{"compound": "tetragonal TaMnGa4Al2(001) slab", "space_group": "P-4m2", "method": "RPBE", "DFT-RPBE adsorption energy E_ads of H [eV]": -0.36}
{"compound": "hexagonal Hf2TaMoC4(10-10) slab", "space_group": "P63/mmc", "method": "RPBE", "DFT-RPBE adsorption energy E_ads of H [eV]": -0.67, "DFT-RPBE adsorption energy E_ads of N [eV]": -0.88, "DFT-RPBE ΔΔE_ads(H − N) [eV]": 0.21}